First-principles data

zinc at a Σ19 [1-10](116) symmetrical tilt grain boundary in body-centered cubic molybdenum, with 1.63 solute atoms per square nanometre by DFT-PBEsol (remark: the same calculation in r2SCAN missed its lab check) → segregation energy from its most stable site in bulk Mo (negative if bound) (most stable site) -0.96 eV